Relaxed structures from a DFT study of Si on Al's site at the Al core of the 90° Shockley partial in AlAs (F-43m)

They can include metastable forms and reference structures, such as a clean host or a free molecule. Learned potentials proposed many of the starting structures, and made any amorphous part.

The defect in the dipole's cell (Al287As288Si, charge +2, net moment 1 μB), relaxed in r2SCAN:
576
Lattice="19.6482 -19.728 0.0167 22.0094 19.728 -0.0284 0 0 16.0645" pbc="T T T"
Al 22.731 -16.021 0.013
As 15.682 -13.559 0.009
Al 18.008 -12.734 0.009
As 10.99 -10.272 0.021
As 17.978 -10.267 0.005
Al 20.302 -9.452 0.004
As 20.342 -6.987 0.003
As 27.229 -7.001 0.002
Al 22.662 -6.162 0.001
Al 29.539 -6.217 0.023
Al 8.608 -6.138 0.014
As 36.28 -3.797 -0.007
As 8.511 -3.678 0.015
As 15.853 -3.693 -0.002
As 22.793 -3.696 -0.003
As 29.605 -3.75 0.018
Al 3.813 -2.867 0.01
Al 18.22 -2.878 -0.002
Al 1.103 0.418 0.014
Al 7.952 0.412 0.047
As 35.477 2.83 0.009
As 21.204 2.878 -0.005
As 14.405 2.971 0.011
Al 16.718 3.746 0.007
Al 23.537 3.718 -0.008
Al 37.804 3.706 -0.015
As 30.653 6.114 0.038
As 16.744 6.183 0.009
As 23.639 6.174 -0.001
Al 19.05 6.997 0.001
Al 25.971 6.989 0.004
Al 32.991 6.966 0.003
As 12.157 9.426 -0.009
As 19.065 9.447 0.007
As 26.002 9.452 0
Al 14.46 10.221 0.029
Al 21.368 10.28 -0.003
Al 28.329 10.275 0.011
As 21.324 12.74 -0.008
As 28.299 12.741 -0.006
Al 16.724 13.484 -0.002
Al 23.632 13.565 -0.012
As 23.513 16.024 -0.024
Al 18.888 16.829 -0.023
As 3.443 -0.419 0.074
Al 30.638 3.632 0.099
As 14.432 12.664 0.075
Al 31.923 -3.021 0.231
Si 13.981 0.646 0.265
As 32.479 -0.613 0.745
Al 11.654 0.609 1.332
As 34.781 -0.618 1.75
As 12.249 -3.593 1.847
Al 12.189 -6.085 1.948
As 28.847 -0.475 1.941
Al 24.377 0.43 1.934
As 10.993 2.923 1.899
As 16.982 -16.844 2.014
Al 19.294 -16.013 2.019
As 19.175 -13.556 2.016
As 26.064 -13.526 1.991
Al 14.481 -12.767 2.019
Al 21.485 -12.736 2.014
As 14.478 -10.282 2.012
As 21.452 -10.276 2.011
As 28.337 -10.274 1.997
Al 16.813 -9.452 2.016
Al 30.651 -9.521 2.01
Al 9.829 -9.41 2.033
Al 23.757 -9.448 2.011
As 30.644 -7.09 2.016
As 16.858 -6.977 2.018
As 23.789 -6.99 2.008
As 9.84 -6.914 2.019
Al 19.198 -6.166 2.012
Al 26.098 -6.185 2.006
As 5.032 -3.673 2.026
As 19.334 -3.7 2.016
As 26.195 -3.722 2
Al 35.152 -3.05 2.018
Al 21.677 -2.863 2.002
Al 28.503 -2.935 2.016
Al 14.672 -2.822 1.962
As 15.25 -0.372 2.005
As 22.022 -0.411 1.985
Al 17.567 0.439 2.006
Al 39.329 0.432 1.971
As 4.229 2.869 1.999
As 17.785 2.884 2.018
As 24.697 2.878 1.993
Al 34.201 3.583 2.02
Al 20.095 3.718 2.009
Al 27.066 3.682 2.002
Al 6.485 3.758 1.964
Al 13.239 3.814 2.002
As 27.143 6.15 2.009
As 34.151 6.08 2.002
As 13.305 6.236 2
As 20.183 6.171 2.01
Al 8.707 7.018 1.955
Al 15.613 6.997 2.018
Al 22.496 7.006 2.008
Al 29.489 6.959 2.05
As 15.616 9.434 2.032
As 29.516 9.445 2.02
As 22.525 9.465 2.007
Al 17.913 10.256 2.015
Al 24.843 10.291 2.007
As 17.871 12.708 2.016
As 24.813 12.755 2
Al 20.161 13.549 2.002
Al 27.133 13.59 2.003
As 20.042 16.007 1.987
Al 22.329 16.85 1.984
As 22.002 19.305 1.991
Al 32.935 -6.308 2.124
Al 7.353 -2.8 2.056
Al 4.647 0.425 2.054
As 7.035 -0.349 2.174
As 31.767 2.781 2.154
As 32.892 -3.872 2.267
Al 31.079 0.411 2.477
As 11.831 -0.401 3.629
Al 11.194 -2.783 3.913
As 38.12 -0.424 3.919
Al 27.702 0.416 3.899
Al 35.742 0.416 3.886
Al 9.862 3.786 3.937
As 9.862 6.225 3.949
As 20.449 -16.851 4.025
Al 22.748 -16.023 4.028
As 15.68 -13.567 4.022
As 22.631 -13.568 4.022
Al 18.006 -12.739 4.022
Al 24.926 -12.74 4.015
As 10.993 -10.278 4.033
As 17.98 -10.274 4.02
As 24.885 -10.29 4.016
Al 20.303 -9.456 4.019
Al 27.187 -9.493 4.008
Al 13.318 -9.411 4.012
As 27.185 -7.055 4.015
As 20.343 -6.993 4.017
As 13.34 -6.915 3.988
Al 29.501 -6.341 4.024
Al 22.661 -6.164 4.015
Al 15.693 -6.116 4.012
Al 8.685 -6.02 4.03
As 29.491 -3.922 4.008
As 36.287 -3.774 4.048
As 22.786 -3.703 4.011
As 15.795 -3.629 4.015
As 8.718 -3.497 4.031
Al 3.799 -2.872 4.025
Al 18.191 -2.86 4.017
Al 25.106 -2.879 4.006
As 3.473 -0.418 4.031
As 25.398 -0.423 3.978
Al 1.14 0.424 4.005
Al 14.087 0.433 4.026
Al 20.915 0.426 4.017
As 28.215 2.838 4.033
As 14.341 2.886 3.978
As 21.211 2.876 4.015
As 35.456 2.858 4.008
As 7.571 3.006 3.992
Al 16.642 3.71 4.014
Al 23.545 3.714 4.005
Al 37.799 3.699 3.986
As 16.73 6.159 4.023
As 23.651 6.176 4.011
Al 12.155 7.02 4.005
Al 19.037 6.983 4.017
Al 25.982 7.002 4.014
Al 32.993 6.956 4.018
As 19.059 9.435 4.019
As 12.153 9.452 4.015
As 26.025 9.474 4.012
Al 14.467 10.21 4.047
Al 21.362 10.274 4.015
Al 28.356 10.317 4.02
As 21.32 12.732 4.009
As 28.363 12.806 4.006
Al 16.725 13.498 4.032
Al 23.627 13.56 4.005
As 23.505 16.019 3.993
Al 18.884 16.85 3.985
As 18.557 -0.414 4.059
As 30.65 6.108 4.082
As 14.45 12.643 4.091
Al 30.625 3.626 4.151
Al 31.702 -3.046 4.27
Al 8.046 0.607 4.261
As 31.186 -0.627 4.804
Al 10.389 0.628 5.322
As 28.874 -0.623 5.78
As 34.809 -0.483 5.926
Al 39.307 0.421 5.936
As 10.982 2.946 5.923
As 16.963 -16.852 6.024
Al 19.283 -16.023 6.031
As 19.166 -13.562 6.033
As 26.068 -13.523 6.035
Al 14.515 -12.725 6.03
Al 21.479 -12.743 6.031
As 14.493 -10.253 6.017
As 21.443 -10.283 6.029
As 28.342 -10.279 6.015
Al 23.75 -9.459 6.022
Al 30.649 -9.503 6.043
Al 9.83 -9.412 6.04
Al 16.824 -9.434 6.023
As 16.862 -6.963 6.014
As 23.774 -7.004 6.025
As 9.842 -6.916 6.035
Al 19.202 -6.162 6.023
Al 26.084 -6.216 6.025
Al 12.187 -6.08 6.014
As 26.156 -3.764 6.023
As 5.017 -3.7 6.023
As 19.335 -3.7 6.019
As 12.248 -3.583 6.009
Al 28.467 -3.043 6.006
Al 21.677 -2.866 6.02
Al 35.128 -2.947 6.037
Al 7.33 -2.82 6.026
As 22.019 -0.416 6.024
Al 24.347 0.441 6.003
As 4.23 2.876 6.026
As 17.744 2.87 6.025
As 24.679 2.887 6.02
Al 20.069 3.704 6.019
Al 27.035 3.705 6.018
Al 6.495 3.76 6.025
Al 13.251 3.759 5.969
As 13.294 6.196 6.003
As 20.175 6.161 6.024
As 27.133 6.168 6.028
As 34.199 6.16 6.025
Al 8.717 7.006 5.973
Al 15.599 6.985 6.03
Al 22.491 6.994 6.019
As 22.522 9.454 6.021
As 29.511 9.462 6.035
Al 17.914 10.243 6.028
Al 24.841 10.279 6.019
As 17.881 12.691 6.028
As 24.806 12.741 6.011
Al 20.164 13.555 6.015
Al 27.126 13.571 6.009
As 20.043 16.017 5.997
Al 22.332 16.858 5.999
As 22.014 19.316 5.974
As 30.643 -7.067 6.052
Al 32.945 -6.3 6.11
Al 14.655 -2.826 6.058
As 6.807 -0.41 6.126
As 15.005 -0.371 6.144
Al 4.511 0.419 6.077
Al 17.401 0.428 6.064
Al 34.279 3.695 6.051
Al 29.477 6.982 6.065
As 15.613 9.425 6.053
As 32.91 -3.861 6.197
As 31.946 2.833 6.174
Al 32.596 0.453 6.489
As 10.367 -0.389 7.668
Al 10.862 -2.812 7.939
Al 27.937 0.419 7.914
Al 35.966 0.397 7.886
Al 9.877 3.785 7.931
As 20.441 -16.852 8.04
Al 22.738 -16.021 8.043
As 15.682 -13.557 8.041
As 22.636 -13.56 8.038
Al 18.007 -12.728 8.042
Al 24.922 -12.699 8.03
As 17.975 -10.26 8.038
As 24.9 -10.251 8.031
Al 27.21 -9.458 8.023
Al 13.324 -9.436 8.03
Al 20.3 -9.449 8.037
As 13.365 -6.958 8.005
As 20.337 -6.984 8.037
As 27.231 -7.004 8.033
Al 15.713 -6.153 8.032
Al 22.659 -6.161 8.034
Al 8.619 -6.126 8.045
As 36.28 -3.797 8.025
As 8.535 -3.659 8.045
As 15.843 -3.688 8.032
As 22.788 -3.695 8.032
Al 3.82 -2.865 8.041
Al 18.209 -2.875 8.033
Al 25.114 -2.865 8.024
As 18.562 -0.428 8.031
As 25.548 -0.418 7.953
As 38.271 -0.434 7.975
Al 1.11 0.42 8.044
Al 20.892 0.427 8.017
As 35.478 2.831 8.041
As 7.637 2.888 8.013
As 21.195 2.876 8.029
As 28.243 2.858 8.004
As 14.359 3.029 8.022
Al 23.53 3.718 8.026
Al 37.804 3.708 8.017
Al 16.682 3.754 8.033
As 9.859 6.218 7.981
As 16.744 6.192 8.039
As 23.638 6.174 8.032
Al 12.16 6.996 8.013
Al 19.05 7.001 8.033
Al 25.97 6.991 8.037
Al 32.99 6.967 8.035
As 12.158 9.428 8.024
As 19.066 9.451 8.039
As 26.004 9.455 8.032
Al 21.37 10.283 8.029
Al 28.332 10.28 8.043
As 21.327 12.742 8.024
As 28.307 12.75 8.025
Al 16.724 13.485 8.03
Al 23.635 13.567 8.02
As 23.519 16.027 8.008
Al 18.888 16.83 8.009
As 10.99 -10.27 8.053
Al 29.541 -6.221 8.056
As 29.606 -3.753 8.051
As 3.453 -0.417 8.102
Al 7.998 0.432 8.078
Al 30.637 3.632 8.131
As 30.652 6.114 8.07
Al 14.461 10.223 8.062
As 14.433 12.666 8.107
Al 14.074 0.636 8.206
Al 31.923 -3.022 8.264
As 32.479 -0.614 8.777
Al 11.52 0.636 9.552
As 34.781 -0.619 9.782
As 12.249 -3.602 9.897
As 16.983 -16.843 10.044
Al 19.296 -16.012 10.049
As 19.175 -13.554 10.046
As 26.067 -13.522 10.023
Al 21.486 -12.735 10.045
As 14.476 -10.28 10.044
As 21.452 -10.276 10.041
As 28.339 -10.276 10.029
Al 30.654 -9.526 10.047
Al 23.758 -9.449 10.041
As 23.789 -6.992 10.039
Al 19.193 -6.162 10.047
Al 26.099 -6.188 10.037
Al 12.186 -6.091 9.986
As 26.196 -3.725 10.031
Al 21.669 -2.862 10.037
Al 28.503 -2.936 10.048
Al 14.671 -2.845 10.019
As 28.849 -0.477 9.972
As 22.006 -0.41 10.022
Al 17.5 0.426 10.046
Al 24.366 0.429 9.968
Al 39.328 0.433 10.001
As 4.233 2.87 10.03
As 17.757 2.875 10.04
As 24.693 2.877 10.024
As 10.963 2.972 9.961
Al 20.073 3.711 10.037
Al 27.063 3.681 10.034
Al 6.487 3.764 9.999
Al 13.235 3.82 10.035
As 27.141 6.149 10.041
As 34.151 6.081 10.034
As 13.296 6.242 10.043
As 20.177 6.166 10.041
Al 8.711 7.017 9.989
Al 15.609 6.996 10.049
Al 22.491 7.003 10.04
As 22.524 9.463 10.039
Al 17.912 10.256 10.047
Al 24.843 10.291 10.039
As 17.871 12.708 10.048
As 24.815 12.756 10.032
Al 20.161 13.549 10.033
Al 27.135 13.592 10.035
As 20.043 16.007 10.018
Al 22.33 16.85 10.014
As 22.001 19.305 10.016
Al 14.48 -12.765 10.051
Al 9.827 -9.412 10.065
Al 16.81 -9.444 10.051
As 30.646 -7.093 10.05
As 16.85 -6.967 10.058
As 9.837 -6.916 10.053
As 5.039 -3.669 10.057
As 19.324 -3.695 10.053
Al 35.152 -3.05 10.05
Al 7.362 -2.796 10.085
As 15.18 -0.417 10.115
Al 4.659 0.427 10.08
Al 34.201 3.584 10.052
Al 29.488 6.958 10.082
As 15.615 9.434 10.065
As 29.514 9.444 10.052
Al 32.936 -6.309 10.157
As 7.058 -0.342 10.195
As 31.767 2.78 10.186
As 32.893 -3.873 10.3
Al 31.08 0.411 10.508
As 11.807 -0.425 11.765
As 38.121 -0.425 11.95
Al 27.702 0.415 11.928
Al 35.742 0.416 11.918
Al 24.925 -12.739 12.047
As 24.885 -10.29 12.047
Al 20.303 -9.457 12.049
Al 27.187 -9.494 12.04
Al 13.318 -9.414 12.046
As 27.186 -7.055 12.046
As 20.344 -6.994 12.047
As 13.338 -6.919 12.026
Al 22.661 -6.165 12.045
As 29.492 -3.922 12.04
As 22.787 -3.705 12.04
Al 25.106 -2.881 12.036
Al 11.173 -2.812 11.963
As 3.468 -0.418 12.049
As 25.398 -0.425 12.005
Al 1.137 0.424 12.029
As 14.333 2.884 12.016
As 21.203 2.875 12.041
As 35.456 2.858 12.04
As 7.558 3.013 12.034
Al 16.637 3.707 12.044
Al 23.54 3.712 12.034
Al 37.799 3.699 12.017
Al 9.843 3.804 12.007
As 9.857 6.238 11.995
As 23.647 6.174 12.042
Al 19.034 6.981 12.048
Al 25.98 7 12.045
Al 32.993 6.955 12.049
As 26.022 9.472 12.044
Al 21.361 10.272 12.047
As 21.319 12.731 12.041
As 28.358 12.802 12.039
Al 23.626 13.559 12.036
As 23.503 16.018 12.024
Al 18.884 16.85 12.017
As 20.448 -16.851 12.055
Al 22.747 -16.023 12.06
As 15.68 -13.567 12.053
As 22.631 -13.568 12.053
Al 18.006 -12.739 12.053
As 10.992 -10.28 12.065
As 17.98 -10.275 12.051
Al 29.501 -6.341 12.056
Al 15.689 -6.116 12.064
Al 8.679 -6.027 12.065
As 36.287 -3.775 12.08
As 15.782 -3.627 12.084
As 8.703 -3.505 12.07
Al 3.797 -2.872 12.055
Al 18.179 -2.858 12.058
As 18.519 -0.408 12.102
Al 14.058 0.44 12.121
Al 20.892 0.426 12.052
As 28.214 2.838 12.063
As 30.649 6.107 12.113
As 16.726 6.156 12.055
Al 12.156 7.012 12.055
As 12.154 9.446 12.056
As 19.057 9.433 12.051
Al 14.467 10.208 12.082
Al 28.354 10.313 12.053
As 14.45 12.641 12.124
Al 16.725 13.497 12.065
Al 30.625 3.625 12.182
Al 31.703 -3.046 12.302
Al 8.028 0.615 12.303
As 31.187 -0.627 12.835
Al 10.342 0.614 13.416
As 28.874 -0.622 13.81
As 14.494 -10.256 14.05
As 19.339 -3.703 14.048
Al 28.467 -3.042 14.037
Al 21.681 -2.867 14.05
As 34.81 -0.483 13.958
As 22.024 -0.418 14.045
Al 24.35 0.44 14.029
Al 39.307 0.42 13.967
As 10.975 2.933 13.972
As 24.679 2.887 14.048
Al 13.249 3.724 14.021
Al 20.079 3.705 14.049
Al 27.035 3.704 14.048
Al 8.709 7.014 14.015
As 24.802 12.738 14.043
Al 20.162 13.553 14.047
Al 27.12 13.566 14.042
As 20.042 16.016 14.029
Al 22.331 16.857 14.03
As 22.014 19.316 14.003
As 16.962 -16.853 14.056
Al 19.282 -16.025 14.061
As 19.166 -13.564 14.063
As 26.062 -13.522 14.071
Al 14.516 -12.728 14.062
Al 21.479 -12.745 14.062
As 21.444 -10.285 14.06
As 28.338 -10.273 14.051
Al 23.75 -9.459 14.054
Al 30.647 -9.501 14.078
Al 9.828 -9.417 14.073
Al 16.826 -9.441 14.057
As 30.643 -7.065 14.085
As 16.867 -6.972 14.051
As 23.774 -7.005 14.056
As 9.837 -6.921 14.069
Al 32.944 -6.3 14.143
Al 19.205 -6.165 14.054
Al 26.084 -6.216 14.056
Al 12.183 -6.09 14.053
As 26.157 -3.764 14.053
As 5.006 -3.705 14.055
As 12.232 -3.594 14.057
Al 35.128 -2.947 14.069
Al 7.313 -2.819 14.063
Al 14.627 -2.813 14.127
As 6.767 -0.413 14.15
Al 4.486 0.415 14.103
Al 17.391 0.442 14.127
As 4.219 2.874 14.06
As 17.754 2.875 14.052
Al 34.279 3.694 14.083
Al 6.483 3.76 14.069
As 13.299 6.168 14.053
As 20.174 6.161 14.055
As 27.133 6.166 14.059
As 34.199 6.159 14.057
Al 15.599 6.977 14.064
Al 22.491 6.993 14.051
Al 29.476 6.98 14.096
As 15.611 9.418 14.087
As 22.52 9.453 14.053
As 29.51 9.459 14.067
Al 17.912 10.239 14.061
Al 24.838 10.276 14.051
As 17.879 12.688 14.061
As 32.91 -3.86 14.229
As 31.946 2.832 14.205
As 14.959 -0.324 14.294
Al 32.596 0.453 14.521
As 10.259 -0.416 15.704
Al 27.94 0.42 15.945
Al 35.967 0.396 15.919
As 13.368 -6.964 16.038
Al 10.824 -2.813 15.966
As 25.552 -0.418 15.981
As 38.273 -0.434 16.008
Al 20.916 0.428 16.042
As 7.633 2.881 16.047
As 28.243 2.859 16.036
Al 9.876 3.781 15.978
As 9.854 6.216 16.016
Al 12.155 6.993 16.046
As 20.435 -16.854 16.073
As 22.632 -13.561 16.072
Al 24.918 -12.698 16.065
As 24.897 -10.25 16.065
Al 27.206 -9.454 16.058
Al 13.325 -9.441 16.063
Al 15.716 -6.16 16.064
Al 25.117 -2.865 16.055
As 18.594 -0.433 16.055
